Computed values

According to DD-PBE0 on HSE06 geometries, Hg on In's site in bixbyite In2O3 in Ia-3 (charge 0, spin 1/2, on the In site with 6 O at a mean 2.19 Å, about C2 symmetry, nucleus: In with 6 O at 2.14 to 2.23 Å, 4.35 Å from the atom with the most spin, mean of 2 alike) (remark: the isotropic part lacks core polarization) has an A_iso(¹¹⁵In) of -29.1 MHz and a ¹¹⁵In dipolar hyperfine coupling T (A∥ = A_iso + 2T) of -0.45 MHz.